Computed values

When Nb₂S₂SeTe [P3m1] is calculated with LAK, the N(E) within ~0.2 eV of EF is 0.936 states/eV per atom.